DFT results

When CdMgSSe (P3m1, #156) is calculated with PBEsol, the lowest optical phonon at the zone centre (negative if imaginary) is 25.12 cm⁻¹.

When BiAlO3 (R-3) (on the lattice of BiGaO3) is calculated with HSE06+D3(BJ), the computed band gap is 4.14 eV.

When zinc-blende cadmium sulfide ((110) plane strained biaxially by -0.5%) is calculated with r²SCAN-L, the energy relative to the unstrained cell is 0.404 meV/atom and the mean in-plane stress, positive in tension is -0.412 GPa.

When SrNiF6 (R-3m) is calculated with LDA, the formation energy is -2.65 eV/atom.

When LiAg3I4 (I-42m) (+1% biaxial strain in the (001) plane) is calculated with PBEsol, the lowest optical phonon at the zone centre (negative if imaginary) is 27.75 cm⁻¹, the mean electronic relative permittivity is 4.782, the long-wavelength refractive index (mean over directions) is 2.187 and the birefringence (extraordinary less ordinary index) is -0.018.

We ran PBEsol on In3GaP2Sb2 (Cm, #8) and found that its elastic Debye temperature is 245.7 K.

We ran MACE-MPA-0 (machine-learned potential) on Zr2NbAg (P4/mmm, #123) and found that its volume is 20.7 Å³/atom.

When PdZn2 (P-3m1, #164) is calculated with RPA@PBEsol (remark: doubtful: it includes the strain energy of another functional's geometry), the formation energy is -0.29 eV/atom.

We ran r2SCAN on Sr2ScTaO6 (P4/mmm, #123) (fixed Ba2ScTaO6 cell) and found that its computed smallest direct gap is 3.486 eV.

We ran LDA+U on YCuOTe (P4/nmm, #129) and found that its mean electron effective mass is 0.97 m_e.

We ran r2SCAN on Zr4N2TeSe (P-6m2) and found that its density of states within about 0.2 eV of the Fermi level is 0.392 states/eV per atom.

We ran PBEsol on PdIn (P6/mmm) and found that its volume is 19.9 Å³/atom.